(10-12) CaAl2Si2-type Cd2BaAs2 surface, terminated by half a plane of Ba, with Cd beneath
functional: r²SCAN+rVV10
outer atoms move out from slab middle (Ba): -0.09 Å

(0001) δ-WN surface, terminated by half a plane of N, with W beneath
functional: r2SCAN
outer atoms move out from slab middle (N): -0.28 Å

(100) In4PtSr surface in Cmcm, In4PtSr-terminated, with In4PtSr beneath
functional: r2SCAN
outer atoms move out from slab middle (Pt): -0.18 Å
outer atoms move out from slab middle (Sr): 0.06 Å

Sc5SiS4 in I4/m, (001) surface, ending in Sc5SiS4 over Sc5SiS4
functional: r2SCAN
outer atoms move out from slab middle (Sc): -0.17 Å
outer atoms move out from slab middle (Si): 0.26 Å
outer atoms move out from slab middle (S): 0.07 Å

(001) AlCs3P2 surface in P2_1/c, Cs-terminated, with Cs, P, Cs, P, Cs, Cs and Al beneath
functional: r²SCAN+rVV10
outer atoms move out from slab middle (Cs): 0.00 Å

(001) Mn2NaH2Si3BO11 surface in P-1, terminated by H (out of NaH), with O, B, O, HO, O, O, Na (out of NaH), Si, Si and O beneath
functional: r²SCAN+U
outer atoms move out from slab middle (H): 0.12 Å

(011) Rb2VO8P2 surface in P2_12_12_1, terminated by O (out of 3 O), with 2 O (out of 3 O) and RbO beneath
functional: r²SCAN+U
outer atoms move out from slab middle (O): -1.92 Å

(010) Ba6Ge5N2 surface in Pmmn, Ge-terminated, with Ba beneath
functional: r2SCAN
outer atoms move out from slab middle (Ge): -0.34 Å

(110) Al18Mn2Mg3 surface in Fd-3m, terminated by half a plane of MgMn, with 2 Al beneath
functional: r2SCAN
outer atoms move out from slab middle (Mg): -0.16 Å
outer atoms move out from slab middle (Mn): -0.07 Å

(100) SiSeS surface in C2/m, Se-terminated, with S beneath
functional: r²SCAN+rVV10
outer atoms move out from slab middle (Se): 0.08 Å

(100) CoAgTe4 surface in C2/m, Te-terminated, with Te and AgCo beneath
functional: r²SCAN+rVV10
outer atoms move out from slab middle (Te): -0.02 Å

rutile SnO2 in P42/mnm, (110) surface, ending in O over Sn2O2
functional: r2SCAN
outer atoms move out from slab middle (O): 0.05 Å

(100) Rh5Ti3 surface in Pbam, Rh-terminated, with Ti beneath
functional: r2SCAN
outer atoms move out from slab middle (Rh): -0.21 Å

(01-18) NbHf3C2N2 surface in R-3m, NbHf3C2N2-terminated, with NbHf3C2N2 beneath
functional: r2SCAN
outer atoms move out from slab middle (Hf): -0.10 Å
outer atoms move out from slab middle (N): 0.00 Å
outer atoms move out from slab middle (C): 0.05 Å
outer atoms move out from slab middle (Nb): -0.16 Å

(01-1) VO12S3 surface in P-1, O-terminated, with 2 O, S, O, VO, O, O, O and S beneath
functional: r²SCAN+rVV10
outer atoms move out from slab middle (O): 0.02 Å

(10-1) VTiLa2O6 surface in P2_1/c, O-terminated, with O and O beneath
functional: r²SCAN+U
outer atoms move out from slab middle (O): -0.27 Å

(110) CrGeWO6 surface in P4_2nm, terminated by O (out of 3 O), with 2 O (out of 3 O) and Cr2Ge2W2O6 beneath
functional: r²SCAN+U
outer atoms move out from slab middle (O): 0.11 Å

(100) ordered MgTe0.2Se0.8 surface in I-4m2, Mg5TeSe4-terminated, with Mg5TeSe4 beneath
functional: r²SCAN+rVV10
outer atoms move out from slab middle (Se): 0.08 Å
outer atoms move out from slab middle (Te): 0.40 Å

(010) Sc2MnTeO8 surface in Cmmm, terminated by 2 O, with MnSc2TeO4 beneath
functional: r²SCAN+U
outer atoms move out from slab middle (O): 0.05 Å

MnGa2Se4 in P-42m, (110) surface, ending in half a plane of MnSe2 over Se
functional: r²SCAN+rVV10
outer atoms move out from slab middle (Mn): -0.33 Å
outer atoms move out from slab middle (Se): -0.02 Å

(100) AlAu2Ba surface in Pnma, Al-terminated, with Ba beneath
functional: r2SCAN
outer atoms move out from slab middle (Al): -0.18 Å

(120) AgTeO5N surface in Pbcn, terminated by half a plane of Ag2O4, with O, O, Te, O, N, N, O, Te, O, O, Ag2O4 and O beneath
functional: r2SCAN
outer atoms move out from slab middle (Ag): -0.22 Å

(001) Ta2AlO6 surface in P4_2/mnm, terminated by half a plane of AlO2, with TaO2 beneath
functional: r2SCAN
outer atoms move out from slab middle (Al): -0.35 Å
outer atoms move out from slab middle (O): 0.00 Å

(010) CoYSi2 surface in Cmcm, Si-terminated, with Y beneath
functional: r2SCAN
outer atoms move out from slab middle (Si): -0.11 Å